## BaLaFeTaO6 (space group No. 82)
WC results
net magnetization: 0.4 μ_B/atom